[r²SCAN+rVV10] I41/amd Mo2N(001) on I4/mmm Hf3Te2(001): work of separation = 0.91 J/m², shortest distance across = 2.86 Å, contact potential = -0.24 eV
[r²SCAN+rVV10] Fm-3m ScSe(100) on Im-3 IrP3(100): shortest distance across = 2.67 Å, interface dipole = -2.09 eV